LuV2 [P6/mmm] by PBEsol => density 8.939 g/cm³, mean distance to the nearest neighbour 2.710 Å, lattice constant a 4.499 Å, lattice constant c 2.934 Å, mean distance from the Lu site to its 2 nearest neighbours 2.934 Å
CdN₆ [P2₁/c, monoclinic] by PET-OMat-S+D3(BJ) (machine-learned potential) => formation energy 0.32 eV/atom; vs measured: CdN6 (Pbca): formation enthalpy 108 kcal/mol (298 K)
Ta₈Te₃ [R3̄m, rhombohedral] by rev-vdW-DF2 => density of states within about 0.4 eV of the Fermi level 0.995 states/eV per atom
Ca2ScTaO6 [P4/mmm] by r2SCAN => formation energy -3.36 eV/atom
Br₃F [Cmc2₁, orthorhombic] by HSE06+D3 => computed smallest direct gap 3.135 eV, hole mass (harmonic mean over directions) 3.277 m_e
NbCo2Cu3Al2 [P3m1], on the lattice of NbIr2Cu3Al2 by r2SCAN => density of states within about 0.2 eV of the Fermi level 0.762 states/eV per atom
Cr₂Ir [Fd3̄m, cubic], (001) in-plane biaxial strain of +0.5% by PET-OMAD-S (machine-learned potential) => energy relative to the unstrained cell 0.755 meV/atom, mean in-plane stress, positive in tension 2.061 GPa
Sn4CSi3 [Amm2], -0.5% biaxial strain in the (001) plane by LDA => density of states within about 0.2 eV of the Fermi level 0.097 states/eV per atom
Hf₂CN₄ [P3̄m1, trigonal] by r2SCAN => mean electron effective mass 0.90 m_e
AuIn₂Bi [R3m, rhombohedral], lattice parameters set to AgIn₂Bi values by r²SCAN+D4 => density of states within about 0.2 eV of the Fermi level 0.380 states/eV per atom, mean Fermi velocity 9.644 10⁵ m/s
Sr5Ag [P4/mmm], +2% biaxial strain in the (100) plane by r²SCAN+SOC => density of states within about 0.2 eV of the Fermi level 1.121 states/eV per atom
LaBiO₃ [C2/m, monoclinic] by N12 => mean electron effective mass 1.36 m_e
K₂CaTiSe₄ [P2/m, monoclinic] by HSEsol => computed band gap 0.91 eV
Cd₆S₂SeTe₃ [Cm, monoclinic], (001) in-plane biaxial strain of -1% by HSE06 => computed band gap 1.24 eV
Rb₃NiH₆ [Fm3̄m, cubic] by PET-OMat-S (machine-learned potential) => longitudinal speed of sound in a polycrystal 3.303 km/s, transverse speed of sound in a polycrystal 1.982 km/s, elastic Debye temperature 256.4 K
Pb₂CdBeS₄ [P3m1, trigonal] by MVS => hole mass (harmonic mean over directions) 1.472 m_e
Ca₂CoO₃Br [P4/nmm, tetragonal] by rVV10 (remark: without LO-TO splitting) => highest zone-center phonon frequency 677 cm-1
HfTi₃C₂N₂ [Pmmm, orthorhombic] by LDA => density of states within about 0.2 eV of the Fermi level 0.293 states/eV per atom
RbAg₃I₆ [Cmmm, orthorhombic], at 6 gigapascals by r2SCAN => volume 31.1 Å³/atom
Zr4N2O5 [I4cm], +2% biaxial strain in the (110) plane by r2SCAN (remark: without LO-TO splitting) => highest zone-center phonon frequency 745 cm-1
CaIr2In7 [I4/mmm] by HSE06 => density of states within about 0.2 eV of the Fermi level 0.468 states/eV per atom, shear modulus (Hill average) 30.58 GPa, Young's modulus (Hill average) 80.58 GPa, elastic constant C11 124.1 GPa, elastic constant C12 49.08 GPa, elastic constant C13 58.00 GPa
Rb₂InGaAs₂O [Cm, monoclinic], at 2 gigapascals by r2SCAN => volume 24.7 Å³/atom
TaW₅Mo [Fmm2, orthorhombic] by GAM => volume 16.2 Å³/atom
Ba₃MoS₆ [C2/m, monoclinic] by PBEsol => mean distance from the S site to its first shell of neighbours 2.382 Å
ScGaN2 [R-3m] by r2SCAN (remark: without LO-TO splitting) => highest zone-center phonon frequency 658 cm-1
B₇NP₆ [R3m, rhombohedral] by HSE06 => computed band gap 1.72 eV
La₂NiCdO₆ [R3̄, rhombohedral] by r2SCAN => mean electron effective mass 2.20 m_e
MnCoLiAu₆ [Cm, monoclinic] by HSE06 (remark: doubtful: the cells may be in different spin or electronic states, so their differences needn't come from the stated change) => density of states within about 0.2 eV of the Fermi level 0.272 states/eV per atom, spin polarisation near the Fermi level -23.87 %
rutile MoO₂ [P4₂/mnm, tetragonal], (110) in-plane biaxial strain of +1.5% by HSE06 => density of states within about 0.2 eV of the Fermi level 0.083 states/eV per atom, spin polarisation near the Fermi level 100 %, largest spin moment on one atom 1.439 μB
MgFeF₆ [R3̄, rhombohedral] by PBEsol => formation energy -2.46 eV/atom
Fe₂Zn₃Ge [P6₃/mmc, hexagonal] by SevenNet-l3i5 (machine-learned potential) => formation energy 0.16 eV/atom
Na4Li4HfZrO8 [P-1] by MACE-MPA-0 (machine-learned potential) => bulk modulus 64 GPa